crystal & symmetry & functional & ε$_{2}$^inter(3 eV) & ε$_{2}$^inter(5 eV) \\
\hline
VMn$_{4}$Ga$_{3}$ & P4/mmm, tetragonal & r²SCAN & 16 & 11 \\